DFT results

Formula  Symmetry  System  Functional  Remark  Result  lab value
MoTa3(010) slab  P2_1/m  d_slab = 9.2 Å  DFT-HSE06  doubtful: it includes the strain energy of another functional's geometry  surface energy 2.75 J/m2  -
Pd2AgScIn2  I4mm  -  DFT-r2SCAN  -  volume 18.4 Å³/atom  -
RbCsSb2S4(100) slab  C2  d_slab = 15.8 Å  DFT-PBEsol  -  ionization potential 4.20 eV  -
Au2Ba8P(010) slab  C2/m  d_slab = 9.9 Å  r2SCAN+D3(BJ)-ATM  doubtful: it includes the strain energy of another functional's geometry  surface energy 0.38 J/m2  -
PtNb  P4/mmm  -  DFT-r2SCAN  -  lattice constant a 2.804 Å; lattice constant c 4.108 Å  -
GeS  Amm2  Sb substituting for Ge (4-fold site), 1 in 12  r2SCAN+rVV10  -  lattice constant a 3.626 Å; lattice constant b 8.794 Å; lattice constant c 8.037 Å; mean distance from the doped site to its 4 nearest neighbours 2.620 Å; change in volume per atom 0.015 %  -
SnVSSe3  Pm  2D sheet, 1-layer  rev-vdW-DF2  -  work function 5.69 eV  -
RuSrSi3  I4mm  -  HISS  -  density of states within about 0.4 eV of the Fermi level 0.391 states/eV per atom  -
ThNAt  P4/nmm  2D sheet, 1-layer  optB86b-vdW  doubtful: it includes the strain energy of another functional's geometry  formation energy -1.84 eV/atom  -
Mg6SrGe2  P4/mmm  Ga-for-Ge substitution (Ga(Ge)), site fraction 1/8  DFT-r2SCAN  -  substitution energy 0.24 eV  -
PtZrHfS6  P3m1  P-for-S substitution (P(S)) (site 5 of 6), site fraction 1/24  r2SCAN+D3(BJ)  -  lattice constant a 3.619 Å; lattice constant c 16.79 Å; mean distance from the doped site to its 3 nearest neighbours 2.343 Å; change in volume per atom -0.193 %  -
Ge7Si5C2  R3m  Ga-for-Ge substitution (Ga(Ge)) (site 7 of 7), site fraction 1/21  DFT-r2SCAN  -  lattice constant a 3.724 Å; lattice constant c 65.03 Å; mean distance from the doped site to its nearest neighbour 2.027 Å; change in volume per atom -0.307 %  -
Sn2Al3CoY3(10-10) slab  P-62m  d_slab = 18.6 Å  DFT-HSE06  -  density of states within about 0.2 eV of the Fermi level 0.289 states/eV per atom  -
geikielite (magnesium metatitanate)  R-3  (10-11) face, d_slab = 8.3 Å  HISS  -  electron affinity 2.00 eV  -
AlPd6La2  P-3m1  -  DFT-PBEsol  -  volume 18.5 Å³/atom  -
Cd2Sr3P4  C2/m  -  DFT-PBEsol  -  volume 23.9 Å³/atom  -
SnSSe  P2/m  2D sheet, 2-layer stack  PET-OMat-S+D3(BJ) (machine-learned potential)  -  cleavage energy 0.35 J/m2  -
Mo3W  Fm-3m  Mn-for-Mo substitution (Mn(Mo)) (next to 8 Mo), site fraction 1/24  DFT-r2SCAN  -  lattice constant a 6.300 Å; mean distance from the doped site to its 8 nearest neighbours 2.742 Å  -
zinc-blende magnesium selenide  -  Cr-for-Mg substitution (Cr(Mg)), dopant: Cr, 12.5%  SCAN+rVV10  -  calculated widest gap near the Fermi level 1.483 eV; calculated gap between filled and empty levels 0.000 eV  undoped MgSe (zinc blende, F-43m): band gap = 4.05 eV (300 K)
AlInTe3  Cc  -  PET-OMAD-S (machine-learned potential)  -  bulk modulus 22 GPa  -
LaCoSi3  I4mm  -  PBEsol+DMFT  -  largest lasting moment of a d shell in the paramagnet 0.060 μB; largest instantaneous moment of a d shell 1.341 μB  -
Sc5CoZn4  P4/mmm  Hg substituting for Zn (8-fold site), 1 in 16  DFT-PBEsol  -  substitution energy -0.24 eV  -
CuScSrTe3(010) slab  P2_1/m  d_slab = 4.2 Å  DFT (LDA)  doubtful: it includes the strain energy of another functional's geometry  surface energy 0.49 J/m2  -
Lu2MgB6  P6/mmm  -  r2SCAN+SOC  -  formation energy -0.57 eV/atom  -